Computed values

Task: estimate the r²SCAN+U+rVV10 result for NaLaFeO4 (P4/nmm).
Answer: ΔE_f -2.33 eV atom⁻¹

Q: What does r²SCAN+rVV10 give for Ta5WTe2 (P4mm)?
A: The ΔE_f is -0.18 eV atom⁻¹.

Task: estimate the r²SCAN+rVV10 result for YZrSb (I4/mmm).
Answer: ΔE_f -0.96 eV atom⁻¹

Q: What does r²SCAN+U give for La3CuMn4O12 (R32)?
A: The ΔE_f is -2.58 eV atom⁻¹.

Q: What does HSEsol give for ZrI2Br (Amm2)?
A: The ΔE_f is -1.28 eV atom⁻¹.

Q: What does r²SCAN+U give for gammaII-lithium iron silicate?
A: The ΔE_f is -2.49 eV atom⁻¹.

Q: What does r²SCAN+rVV10 give for MnVF4 (Cmmm)?
A: The ΔE_f is -2.98 eV atom⁻¹.

Task: estimate the HSE06 result for NaBaCdAs2 (Pmmm).
Answer: ΔE_f -0.70 eV atom⁻¹

Task: estimate the r²SCAN+rVV10 result for Ac2TiSeS4 (P21).
Answer: ΔE_f -2.12 eV atom⁻¹

Task: estimate the PBE result for FeHf2Ta3O13 (Cm).
Answer: ΔE_f -2.80 eV atom⁻¹

Task: estimate the r²SCAN+U result for Li3Ni2RuO6 (C2/m).
Answer: ΔE_f -1.65 eV atom⁻¹

Task: estimate the r2SCAN result for YCu4Mn3O12 (Im-3).
Answer: ΔE_f -1.55 eV atom⁻¹

Task: estimate the r2SCAN result for GdHfAl6 (I4mm).
Answer: ΔE_f -0.38 eV atom⁻¹

Q: What does r2SCAN give for BeB11C3 (Cm)?
A: The ΔE_f is -0.09 eV atom⁻¹.

Task: estimate the PBE result for Ba2Be2O3Te (R32).
Answer: ΔE_f -2.49 eV atom⁻¹

Q: What does rev-vdW-DF2 give for Au3I2Cl (Cmme)?
A: The ΔE_f is -0.08 eV atom⁻¹.

Task: estimate the PBE result for Li2ScNiAl2 (Cmcm).
Answer: ΔE_f -0.32 eV atom⁻¹

Task: estimate the r2SCAN result for ordered Ba0.5Sr0.5Ga2H2 (P-3m1).
Answer: ΔE_f -0.53 eV atom⁻¹

Q: What does r²SCAN+rVV10 give for spinel zinc thiochromite (Fd-3m)?
A: The ΔE_f is -1.08 eV atom⁻¹.

Task: estimate the r²SCAN0 result for Na2LiAlF6 (Fm-3m).
Answer: ΔE_f -3.50 eV atom⁻¹

Q: What does r2SCAN give for Dy2CuGe4O12 (P-1)?
A: The ΔE_f is -2.29 eV atom⁻¹.

Task: estimate the r2SCAN result for Gd3Ag7In2 (I4/mmm).
Answer: ΔE_f -0.30 eV atom⁻¹

Q: What does r²SCAN+rVV10 give for ZnBe3Se4 (Pmn21)?
A: The ΔE_f is -0.90 eV atom⁻¹.

Task: estimate the r2SCAN result for NaRuO2 (C2/m) (spin-restricted).
Answer: ΔE_f -1.29 eV atom⁻¹